galena (PbS)
functional: r2SCAN+rVV10
magnetization M: 0.00 μB/atom